Computed values

Formula	Symmetry	Case	Method	Electronic permittivity, as AMSET was given it
CdAlSbSe	R3m	-	perturbation theory (r²SCAN)	8.2
cubic BiRhSe	P213	-	perturbation theory (r²SCAN)	27.1
cubic Ca3PbSe4	Pm-3m	-	perturbation theory (r²SCAN)	7.9
cubic In7AlP8	F-43m	-	perturbation theory (r²SCAN)	9.2
Cd3Se2S	Cc	-	perturbation theory (r²SCAN)	6.2
SrCa(O2)2	C2	-	perturbation theory (r²SCAN)	3.2
orthorhombic MgZnS2	Pna21	temperature: 600, bands: hse06, carriers: holes, doping: 19	perturbation theory (r²SCAN)	4.5
rhombohedral LaAg3S3	R-3	-	perturbation theory (r²SCAN)	7.0
tetragonal Cu2GaAlTe4	I-4	-	perturbation theory (r²SCAN)	10.0
tetragonal AgCd2AlS4	I-4	-	perturbation theory (r²SCAN)	5.4
monoclinic BiSb3Te6	Pm	-	perturbation theory (r²SCAN)	32.7
rhombohedral Ca2AsI	R-3m	-	perturbation theory (r²SCAN)	5.6